Simulation summary

Q: What does hybrid DFT (HSE06) give for trigonal Cu1 In1 Ni1 Sn2 (P3m1, trigonal) (remark: doubtful: it includes the strain energy of another functional's geometry)?
A: The energy of formation is -0.01 eV per atom.

Q: What does hybrid DFT (HSE06) give for Y4CNS2 (P2/m) (+1.6% biaxial strain in the (001) plane)?
A: The volume is 18.5 Å³ per atom.